DFT results

According to ωB97X-D3(BJ), the exchange reaction AlH(CH3)2(g) + SiCl(CH3)3(g) → AlH(CH3)Cl(g) + Si(CH3)4(g) has a d(Al–Cl) of the new bond in the first product of 2.10 Å, an Al–Cl Mayer bond order in the first product (new bond) of 1.16, a Hirshfeld charge of Al in the first product of 0.55 e, a distance between the newly bonded Si and C atoms in the second product of 1.88 Å, a Si–C Mayer bond order in the second product (new bond) of 1.12 and a Hirshfeld charge on Si in the second product of 0.39 e.
At the ωB97X-D3(BJ) level, the pre-reactive complex for gas-phase ligand exchange between NiCl2 and Al(C2H5)3 to form Ni(C2H5)Cl and Al(C2H5)2Cl (triplet spin state) shows an aluminum–chlorine distance for the bond that the reaction forms of 2.30 Å and a bond order (Mayer) of the Al–Cl bond formed on going from reactants to products of 0.63.
At the ωB97X-D3(BJ) level, the gas-phase ligand exchange MoH2(O)Cl2 + AlH3 → MoH3(O)Cl + AlH2Cl shows a distance between the newly bonded Al and Cl atoms in the second product of 2.10 Å, an Al–Cl Mayer bond order in the second product (new bond) of 1.18 and a Hirshfeld charge on Al in the second product of 0.52 e.